According to r²SCAN+rVV10, a top Al atom (originally bonded to 6 F) carrying 1 C2H5 (the surface has 1 F fewer) on α-AlF3(01-12), six-coordinated site (1.92 nm² cell) has a Bader net atomic charge (NAC) of Al of 2.58 e, a combined Bader charge of the ligands of -0.73 e, an outward displacement Δz of the aluminum atom of 0.11 Å, a shortest surface bond of the Al atom of 1.86 Å and a remaining back-bond count of the Al atom to the surface of 5.